First-principles data

reactant adduct in the vapor-phase ligand-exchange step Pt(CH3)2(CO)2 + AlH3 → PtH(CH3)(CO)2 + AlH2(CH3), multiplicity: singlet | PBE0-D3(BJ)//ωB97X-D3(BJ) (remark: not checked against measurements) | relative enthalpy at 298 K (vs. separated reactants) -48.5 kJ/mol
F at the Cu(111)/Ta-terminated rock-salt TaN(111) coincidence interface, 1 solute per 0.72 nm², 13:9 surface unit cell match, twist angle 13.9°, TaN strain -2.3% and -2.3% | r2SCAN (remark: not checked against measurements; an idealized interface, with no sites tried inside the TaN; the partner has distorted; the conductor would break within itself first) | E_seg,FS (solute, bulk Cu substitutional site to TaN fracture surface, negative if bound) -4.38 eV
the reaction HfI3* → HfI2* + I* on Hf/N-terminated HfN(100) | optB88-vdW//rev-vdW-DF2 (remark: the same calculation in rev-vdW-DF2 missed its lab check) | energy barrier for the surface reaction from the adsorbed initial state 0.15 eV
H/4H-SiC(11-20) at 22.4 H per nm², starting from the bare surface, removal of one surface atom as SiH3(g), periodic surface cell, 1.07 nm² in area | r2SCAN+rVV10 (remark: not checked against measurements; a rebuilt layer, which a real surface needn't reach; an upper bound) | lowest removal energy found among the sites, with any ligands supplied by the surface 3.41 eV
quartz-type GeO2, Ru substituting for Ge (Ru_Ge) | DD-RSH-CAM (remark: less sure for a partly filled d or f shell; the host's gap may be too wide) | (-1/-3) charge transition level below the CBM 0.55 eV
N_O in amorphous In-Ga-Zn-O (In:Ga:Zn = 1:2:1), O site originally coordinated by two Ga (1.82, 1.87 Å) and one In (2.08 Å), Fermi level at the CBM, referenced to ½N2 and ½O2 | HISS (remark: a learned potential made the glass; not checked against measurements, and a related check on crystals missed; one site in one model; includes a lasting rearrangement of the glass) | E^f (q = +1) 6.51 eV
scission by aqueous OH⁻ of the Ge–N bond in a GeF3-NH2 cluster modeling the oxidized surface of germanium nitride, explicit solvation by 3 further H2O, 1 mol dm⁻³ etchant, by an associative mechanism | r2SCAN-D4/SMD//B3LYP-D4 (remark: this method missed its lab check) | ΔGRC relative to isolated reactants (T = 25 °C) 28.4 kJ/mol | ΔG_TS1 referenced to the separate reactants (Ge–O bond making and H transfer, T = 25 °C) 32.4 kJ/mol | relative free energy ΔG of the adduct IM1 at 25 °C (separated reactants taken as zero) -96.6 kJ/mol | Gibbs energy ΔG of the 2nd intermediate (addition complex) relative to the infinitely separated reactants at 25 °C -74.2 kJ/mol | Gibbs free energy of TS3 (2 H transfers) relative to the separated reactants at 25 °C -79.8 kJ/mol | Gibbs energy ΔG at 25 °C of the third intermediate (an adduct) referenced to infinitely separated reactants -141.0 kJ/mol
NH2_ads + O_ads → NH_ads + OH_ads on mixed Si/Ti-terminated C54-TiSi2(131) (a < b < c) | RPBE//rev-vdW-DF2 (remark: not checked against measurements) | reaction energy with each species adsorbed separately 0.15 eV